Computed values

Calculations on the reaction C5H4N* + H2O → pyridine + OH* at a full inhibitor layer of pyridine (bound by pyridine → C5H4N* + ½ H2; 4.5 per nm²) on bare TiN(100) slab (1.78 nm² surface unit cell) with RPBE//r2SCAN+rVV10 (remark: r2SCAN+rVV10 missed its lab check on layers' densities and losses) yield a ΔE‡ (from the adsorbed state) of 0.24 eV, a TS energy relative to separated reactants of 0.17 eV, a final-state energy with products adsorbed, relative to reactants at infinite separation of -0.95 eV, a reaction energy to the fully separated products, referenced to the separated reactants of -1.69 eV and an E_des of the gaseous product of -0.74 eV.